Simulation summary

According to r2SCAN, Ag_i in amorphous SiO2 (charge +1, mean over cells' lowest sites) (remark: this method missed its lab check; a learned potential made the glass) has a distance between Ag and the closest atom of 2.39 Å.

According to PBEsol, Mo-site Ag impurity at the edge dislocation (b = 1/2⟨111⟩) in cubic molybdenum (space group Im-3m) (Burgers vector 1/2⟨111⟩, line along ⟨112⟩, glide plane (110), one defect per 7.7 Å of line) has a distance between Ag and its closest neighboring atom in the bulk of 2.77 Å and a net charge on the silver atom from Löwdin population analysis, in the bulk of 0.56 e.